Computed values

compound & system & functional & remark & nuclear quadrupole coupling constant C_Q of ¹⁷O [MHz] \\
\hline
InGaZnO4 in the amorphous phase & O atom (bonded to 2 In and 2 Ga; to 1 In and 2 Ga without the defect; 3.25 Å from the defect) at an O vacancy holding two H (charge +2; as one H on metal and a hydroxyl; the missing O was bonded to 2 Ga and 1 Zn; nearest metals Ga at 1.8 Å, Ga at 1.9 Å, Zn at 2.5 Å, Zn at 3.9 Å and Ga at 3.9 Å) & LAK on r²SCAN geometries & such values missed their lab check; a learned potential made the glass & -2.92 \\